compound & symmetry & functional & formation energy from the elements [eV per atom] \\
\hline
trigonal Ti2C & R-3m & r2SCAN & -0.73 \\
Cs3AuSn4 & Pmmn & r2SCAN & -0.43 \\
ScTe2 & P-3m1 & r²SCAN+rVV10 & -1.04 \\
Sc2Pt & Pnma & r2SCAN & -1.05 \\
Cd3TeS2 & Fdd2 & r²SCAN+rVV10 & -0.67 \\
GeTeS & P2_1/c & r²SCAN+D4 & -0.19 \\
Sc2HgN & Cmcm & r2SCAN & -1.29 \\
SrPd5 & P6/mmm & vdW-DF-cx & -0.35 \\
In3Te2 & R-3m & vdW-DF3-opt2 & -0.26 \\
Dy3Pt5Ga6 & Immm & r2SCAN & -1.05 \\
Ba3Pt4Bi4 & Imm2 & r²SCAN+rVV10 & -0.75 \\
TbAl4 & Imma & r2SCAN & -0.38 \\